DFT results

Within r2SCAN, Li6ZnO4 (P42/nmc) is found to have a second-order elastic constant C11 of 184 GPa, a second-order elastic constant C12 of 57.2 GPa, a second-order elastic constant C13 of 47.1 GPa, a second-order elastic constant C33 of 183 GPa, a second-order elastic constant C44 of 65.4 GPa and a second-order elastic constant C66 of 65.1 GPa.